BiCl4I4Sb (Pmmm, no. 47) / DFT-PBEsol (remark: doubtful: it includes the strain energy of another functional's geometry) / energy of formation: -0.56 eV/atom